Computed values

An atomically thin sheet of ZrS2 (isotropic in-plane strain of +1%) was studied in PBEsol, where its valence band maximum below the vacuum level equals 6.44 eV.
Within PBEsol, an atomically thin sheet of SnBiSbTe4 is found to have a valence band maximum below the vacuum level of 4.98 eV.
An atomically thin sheet of Sb2Se2Te (isotropic in-plane strain of +0.75%) was studied in PBEsol (remark: doubtful), where its valence band maximum below the vacuum level equals 5.49 eV.
Within HSE06@PBE, an atomically thin sheet of ordered W0.75Mo0.25S2 is found to have a valence band maximum below the vacuum level of 5.92 eV.
A sheet of SnSSe was studied in PBE, where its valence band maximum below the vacuum level equals 6.18 eV.
A sheet of GeSb2STe3 was studied in PBE (remark: doubtful), where its valence band maximum below the vacuum level equals 5.29 eV.
An atomically thin sheet of GeSb2Te4 (isotropic in-plane strain of +1%) was studied in PBEsol (remark: doubtful), where its valence band maximum below the vacuum level equals 4.63 eV.
Within PBEsol, an atomically thin sheet of ordered Sn0.5Ge0.5Se (remark: doubtful) is found to have a valence band maximum below the vacuum level of 4.81 eV.
An atomically thin sheet of MoO3 (isotropic in-plane strain of +0.75%) was studied in rSCAN, where its valence band maximum below the vacuum level equals 8.98 eV.
An atomically thin sheet of Ba3SO6 was studied in PBEsol, where its valence band maximum below the vacuum level equals 4.47 eV.
An atomically thin sheet of AlN was studied in LDA, where its valence band maximum below the vacuum level equals 5.63 eV.
Within LDA, an atomically thin sheet of P is found to have a valence band maximum below the vacuum level of 5.02 eV.
An atomically thin sheet of ZrSn2S3Se3 (fixed TiSn2S3Se3 cell) was studied in PBEsol (remark: doubtful), where its valence band maximum below the vacuum level equals 5.88 eV.
An atomically thin sheet of GeS (fixed GeSe cell) was studied in PBE, where its valence band maximum below the vacuum level equals 5.24 eV.
An atomically thin sheet of ordered In0.5Ga0.5S (+1% uniaxial strain along the shortest lattice vector) was studied in PBE0@PBE, where its valence band maximum below the vacuum level equals 7.17 eV.
An atomically thin sheet of GeSb2Se2Te2 was studied in PBE (remark: doubtful), where its valence band maximum below the vacuum level equals 5.78 eV.
An atomically thin sheet of ordered Hf0.5Zr0.5SSe (isotropic in-plane strain of +2%) was studied in r²SCAN, where its valence band maximum below the vacuum level equals 6.33 eV.
Within PBE, a sheet of HfSn3S4Se4 (remark: doubtful) is found to have a valence band maximum below the vacuum level of 6.04 eV.
Within PBEsol+U, an atomically thin sheet of ordered W0.5Mo0.5O3 (isotropic in-plane strain of -0.75%) (remark: doubtful) is found to have a valence band maximum below the vacuum level of 7.88 eV.
Within HSE06, an atomically thin sheet of ZrSSe (isotropic in-plane strain of +1%) (remark: doubtful) is found to have a valence band maximum below the vacuum level of 6.30 eV.
Within r²SCAN, an atomically thin sheet of ZrSnS2Se2 (isotropic in-plane strain of +0.5%) is found to have a valence band maximum below the vacuum level of 6.58 eV.
Within RPBE, an atomically thin sheet of ZrTiSeS3O2 (remark: doubtful) is found to have a valence band maximum below the vacuum level of 5.18 eV.
An atomically thin sheet of SnSe was studied in SCAN, where its valence band maximum below the vacuum level equals 4.23 eV.
An atomically thin sheet of ordered WSe0.5S1.5 was studied in r2SCAN+rVV10 (remark: doubtful), where its valence band maximum below the vacuum level equals 5.53 eV.
An atomically thin sheet of CdTiCl6 (isotropic in-plane strain of +2.4%) was studied in RPBE, where its valence band maximum below the vacuum level equals 7.89 eV.
An atomically thin sheet of BiAsSe2Te was studied in PBEsol (remark: doubtful), where its valence band maximum below the vacuum level equals 5.56 eV.
Within MS2, an atomically thin sheet of MoS2 is found to have a valence band maximum below the vacuum level of 6.12 eV.
Within PBE+D3(BJ), an atomically thin sheet of GaTeCl is found to have a valence band maximum below the vacuum level of 6.65 eV.
An atomically thin sheet of GaS was studied in PBE, where its valence band maximum below the vacuum level equals 6.30 eV.
Within PBEsol, an atomically thin sheet of ZrSnS4 is found to have a valence band maximum below the vacuum level of 6.51 eV.
Within PBEsol, an atomically thin sheet of WPCl (isotropic in-plane strain of +2%) (remark: doubtful) is found to have a valence band maximum below the vacuum level of 6.30 eV.
An atomically thin sheet of HfSn3S8 (isotropic in-plane strain of +1%) was studied in HSE06@PBE, where its valence band maximum below the vacuum level equals 7.43 eV.